Simulation summary

crystal & system & method & remark & energy of the heaped or upright form less the flat-lying form [eV] \\
\hline
5-atom In cluster on the Al(111) surface & unreacted adsorbed state & RPBE & the same calculation in r2SCAN+rVV10 missed its lab check & 0.36 \\
a 6-atom Sb cluster on monolayer WS2 & unreacted with the surface & PBEsol & the same calculation in r2SCAN+rVV10 missed its lab check; the flat form isn't level & -1.91 \\
a 3-atom Mo cluster on hydroxylated α-Al2O3(0001), with 15.3 bridging OH per nm² & unreacted with the surface & rev-vdW-DF2 & the same calculation in r2SCAN+rVV10 missed its lab check; the flat form isn't level & -0.05 \\
4-atom Ag cluster on the bare GaAs(110) surface & unreacted adsorbed state & rev-vdW-DF2 & the same calculation in r2SCAN+rVV10 missed its lab check; the flat form isn't level & 0.89 \\